Simulation summary

At the PBEsol level, the band of the Si-O stretch of O bonded to Hf and Si (mixed with the Hf-O stretch of O bonded to Hf and Si; one mode per cell) at the reacting site before the step O-HfCl3* + NH3 → O-HfCl2(NH2)* + HCl (earlier: HfCl4 binds at O-H and loses Cl as HCl) on α-cristobalite SiO2(101) with 4.9 single silanols per nm² (1.6 nm² cell) (remark: not checked against measurements; rough, from few k-points) shows an infrared intensity (per cell, summed over both in-plane directions) of 240 km/mol.
At the rev-vdW-DF2 level, the band of the bend of GeH bonded to three Ge (6 modes per cell) at the reacting site before the step Ge-H* + MoO2Cl2 → Ge-MoO2Cl* + HCl on hydrogen-terminated germanium (100)-(2×1) with one hydrogen atom at each end of every dimer (A_cell = 1.3 nm²) (remark: not checked against measurements) shows an infrared intensity (per cell, field normal to the surface) of 0.6 km/mol.
At the PBEsol level, the band of the bend of GeH bonded to three Si (2 modes per cell) at the reacting site after the step SiH4(g) → SiH3* + H* (at neighbouring atoms of two dimers in one row (bare Ge and bare Ge)) on bare Si(001)-2×1 (A_cell = 2.4 nm²) (remark: not checked against measurements; the product may have lower forms) shows an infrared intensity (per cell, field normal to the surface) of 0.0 km/mol.
According to rev-vdW-DF2, the band of the Si-N stretch of NH2 bonded to Si (mixed with the motion of the slab's own bonds; 3 modes per cell) at the reacting site before the step N-H* + Hf(NMe2)4 → N-Hf(NMe2)3* + HNMe2 on (0001)-oriented β-Si₃N₄ with 6.0 NH₂ and 6.0 NH surface species per nm² (A_cell = 1.5 nm²) (remark: not checked against measurements) has an infrared intensity (per cell, field normal to the surface) of 56 km/mol.
According to PBEsol, the band of the umbrella of CH3 bonded to Si (3 modes per cell) at the reacting site after the step SiMe3(NMe2) → SiMe3* + NMe2* on Al₂O₃(0001) (α phase, bare surface) (A_cell = 1.4 nm²) (remark: not checked against measurements; the product may have lower forms) has an infrared intensity (per cell, field normal to the surface) of 18 km/mol.
According to PBEsol, the band of the bend of NH bonded to three Al (the 4th highest in wavenumber of 4 such; one mode per cell) at the reacting site after the step N-H* + SiMe3(NMe2) → N-SiMe3* + HNMe2 on AlN(10-10), with one NH2 on each top Al and one H on each top N (0.9 nm² cell) (remark: not checked against measurements; the product may have lower forms) has an infrared intensity (per cell, field normal to the surface) of 33 km/mol.
At the PBEsol level, the band of the bend of PH bonded to two In and P (the lower in wavenumber of 2 such; 4 modes per cell) on InP(100)-(2×2), ending in P dimers with one H each (A_cell = 1.4 nm²) (remark: not checked against measurements) shows an infrared intensity (per cell, field normal to the surface) of 0.1 km/mol.